Computed values

Calculations on an O atom (bonded to 1 In, 1 Ga and 1 Zn; 2.80 Å from the defect) at interstitial H (charge -1; as H on metal; nearest metals Zn at 1.6 Å, Zn at 1.7 Å, Ga at 2.5 Å, Ga at 2.8 Å and In at 3.5 Å) in InGaZnO4 in the amorphous phase with r²SCAN (remark: such values missed their lab check; a learned potential made the glass; usually not the lowest form at this charge; includes a lasting rearrangement of the glass) yield a ¹⁷O C_Q of 4.74 MHz and an EFG asymmetry parameter η of 0.64.
Calculations on AlBr on Al-terminated Al3Ti(110) with r2SCAN+rVV10//rev-vdW-DF2 (remark: the same calculation in rev-vdW-DF2 missed its lab check on binding energies) yield a harmonic Gibbs free energy of adsorption at 10 Pa and 200 °C of -1.36 eV, a harmonic Gibbs free energy of adsorption at 10 Pa and 300 °C of -1.12 eV and a harmonic Gibbs free energy of adsorption at 10 Pa and 400 °C of -0.88 eV.
With PBEsol ΔSCF on r2SCAN+rVV10 geometries, we obtain for an F atom (bonded to C; one of 5 alike) of intact adsorbed hexafluoroacetylacetone (enol) on clean monoclinic ZrO2(-111) slab (areal coverage of 0.75 per square nanometer) (remark: not checked against measurements; at best metastable, as a reacted form is lower) a F 1s core-level shift vs. C-bonded F lying 1.34 Å from its non-hydrogen neighbour in gaseous Hhfac of -1.42 eV.
Calculations on the gas-phase abstraction Ir(MeCp)(cod) + CH3 → Ir(cyclo[CH2CH2CHCHCH2CHCHCH])(MeCp) + CH4 (cod: 1,5-cyclooctadiene) with PBE0-D3(BJ)//ωB97X-D3(BJ) (remark: the same calculation in ωB97M-V missed its lab check on transition metals' reaction enthalpies) yield a ΔHr(T = 298 K) of -58.3 kJ/mol.
Calculations on a two-atom system of uncharged In and La in free space (lowest state found, E(AB) − E(A) − E(B)) with scalar-relativistic CCSD(T) (remark: not checked against measurements) yield an interaction energy ΔE_int at 0.45 Å of 4969.4 eV, an interaction energy ΔE_int at 0.5 Å of 3654.7 eV, an interaction energy ΔE_int at 0.6 Å of 2022.1 eV, an interaction energy ΔE_int at 0.7 Å of 1196.5 eV, an interaction energy ΔE_int at 0.8 Å of 752.7 eV and an interaction energy ΔE_int at 0.9 Å of 474.8 eV.
With r²SCAN, we obtain for LaRuGe (P4/nmm) (r2SCAN structure) an average Fermi velocity of 3.39 ×10⁵ m/s.
With optB88-vdW//rev-vdW-DF2, we obtain for the conversion of adsorbed CCHCH2CHCCH2CH2CO and adsorbed oxygen into adsorbed CCHCH2CHCCHCH2CO and adsorbed OH on Ir(111) (remark: not checked against measurements) a surface reaction energy ΔE, each adsorbate in its own cell of 0.26 eV.
With RPBE//rev-vdW-DF2, we obtain for the reaction Co(iPr-amd)2(g) + 9 H2(g) → Co(s) + 4 HCN(g) + 12 CH4(g) (iPr-amd: N,N'-diisopropylacetamidinate) (remark: this method missed its lab check, putting depositions too far uphill) a reaction energy (electronic) of -5.64 eV, a free energy of reaction, ΔGr, at 200 °C and a partial pressure of 1 bar for each gas of -10.39 eV, a free energy of reaction, ΔGr, at 300 °C and a partial pressure of 1 bar for each gas of -11.47 eV and a free energy of reaction, ΔGr, at 400 °C and a partial pressure of 1 bar for each gas of -12.50 eV.
With PBE0-D3(BJ), we obtain for the gas-phase reaction ZrCl3(NiPr2) → ZrHCl3 + iPrN=CMe2 a magnitude of the imaginary vibrational frequency at the first-order saddle point of 107 1/cm, a r‡(C···H), breaking of 2.111 Å, a r‡(Zr···N), breaking of 2.312 Å and a TS Zr-H bond distance (bond being made) of 1.875 Å.
With r²SCAN, we obtain for interstitial F at the coincidence interface of tetragonal WSi2(110) with N-terminated TiN(111) (one solute atom per 0.71 nm², matched at 4:9 surface cells, rotated by 0.2°, TiN strained by 1.2% and 0.4%) (remark: not checked against measurements; an idealized interface, with no sites tried inside the TiN) a free-surface segregation energy from an interstitial site in bulk WSi2 (negative if bound), solute on the TiN fracture surface of -6.85 eV.
With DD-PBE0 on HSE06 geometries, we obtain for the boron-chromium pair (B(Si)–Cr(i)) in Si (charge +1, spin 2, about Cs symmetry, nucleus: Si with 4 Si at 2.35 to 2.45 Å and 1 Cr at 2.50 Å, 2.5 Å from the atom with the most spin) (remark: the isotropic part lacks core polarization) an isotropic part of the ²⁹Si hyperfine tensor of 6.22 MHz and an anisotropic ²⁹Si hyperfine constant b (A∥ = a + 2b) of 1.16 MHz.
Calculations on the aqueous reaction HF + [SiF3(OB(OH)3)]⁻ → SiF4 + [B(OH)4]⁻ (1 M in pure H2O, no dissociation, no explicit solvent waters) with PBE0-D3(BJ)/SMD//B3LYP-D4 (remark: ωB97M-V favors borates' fluorination far too much, to judge by measurements; the continuum hydrates HF too weakly; continuum solvation is poor at so high a charge) yield a free energy of reaction ΔGr (T = 25 °C) of 15.1 kJ/mol.